Simulation summary

| compound | space group | case | theory | remark | result |
|---|---|---|---|---|---|
| BeZn3Te4 | #115 | - | r2SCAN+D3(BJ) | - | ΔHf -0.49 eV/atom |
| WAlO4 | #14 | - | SCAN | doubtful: it includes the strain energy of another functional's geometry | ΔHf -2.59 eV/atom |
| pyrite-type magnesium peroxide | - | -1.5% strain applied along the [001] axis | MACE-MPA-0 (machine-learned potential) | - | energy difference ΔE with respect to the unstrained lattice 1.037 meV/atom; longitudinal stress in uniaxial tension (+) or compression (−) -2.245 GPa |
| BaGaPO | #156 | - | r²SCAN | - | cell parameter a 4.028 Å; c-axis length 6.202 Å; density 4.841 g/cm3; mean distance to the closest neighbouring atom 2.182 Å |